DFT results

AgBi3S6 (P-1) (+0.8% uniaxial strain along [010]) was studied in r2SCAN meta-GGA, where its E(ε) − E(0) equals 0.341 meV atom⁻¹ and its σ (uniaxial, tension positive) equals 0.577 GPa. CdZn3S3Te (P3m1) (+1.5% uniaxial strain along [1-100]) was studied in DFT (PBEsol), where its E(ε) − E(0) equals 1.104 meV atom⁻¹ and its σ (uniaxial, tension positive) equals 1.047 GPa. AgB<sub>2</sub>CuS<sub>4</sub> (I-4) (+2.4% biaxial strain in the (100) plane) was studied in PET-OMat-S+D3(BJ) (machine-learned potential), where its E(ε) − E(0) equals 7.420 meV atom⁻¹ and its average of the two in-plane principal stresses (tension taken as positive) equals 3.277 GPa. Within DFT-LDA, CsF<sub>6</sub>I (R-3) (+2% biaxial strain in the (10-10) plane) is found to have an E(ε) − E(0) of 2.020 meV atom⁻¹ and an average of the two in-plane principal stresses (tension taken as positive) of 0.957 GPa. Within vdW-DF-cx, GaInSSe (R3m) (-2% biaxial strain in the (0001) plane) is found to have an E(ε) − E(0) of 6.048 meV atom⁻¹ and an average of the two in-plane principal stresses (tension taken as positive) of -1.976 GPa. Within MS-B86bl, RaSSrTe (R3m) (+3% uniaxial strain along [0001], other dimensions held) is found to have an E(ε) − E(0) of 5.557 meV atom⁻¹ and a σ (uniaxial, tension positive) of 1.677 GPa. Within r2SCAN meta-GGA, MgO (P4<sub>2</sub>/mnm) (-1.5% uniaxial strain along [110], other dimensions held) is found to have an E(ε) − E(0) of 1.943 meV atom⁻¹ and a σ (uniaxial, tension positive) of -2.943 GPa. Within SG4, BaMg<sub>2</sub>O<sub>3</sub> (Immm) (+0.8% biaxial strain in the (100) plane) is found to have an E(ε) − E(0) of 0.821 meV atom⁻¹ and an average of the two in-plane principal stresses (tension taken as positive) of 1.434 GPa. Within r2SCAN meta-GGA, CsLiSnBr4Cl2 (C2) (-2% biaxial strain in the (001) plane) is found to have an E(ε) − E(0) of 2.231 meV atom⁻¹ and an average of the two in-plane principal stresses (tension taken as positive) of -0.514 GPa. Ga<sub>2</sub>InN<sub>3</sub> (P3m1) (-1.2% biaxial strain in the (0001) plane) was studied in SevenNet-l3i5 (machine-learned potential), where its E(ε) − E(0) equals 3.894 meV atom⁻¹ and its average of the two in-plane principal stresses (tension taken as positive) equals -4.012 GPa. B<sub>2</sub>GaInN<sub>4</sub> (Amm2) (+3.6% uniaxial strain along [010], other dimensions held) was studied in r2SCAN+D3(BJ)-ATM, where its E(ε) − E(0) equals 12.72 meV atom⁻¹ and its σ (uniaxial, tension positive) equals 11.46 GPa. Within r2SCAN meta-GGA, GeO<sub>4</sub>Ti (Cc) (-2% biaxial strain in the (100) plane) is found to have an E(ε) − E(0) of 0.164 meV atom⁻¹ and an average of the two in-plane principal stresses (tension taken as positive) of -0.160 GPa.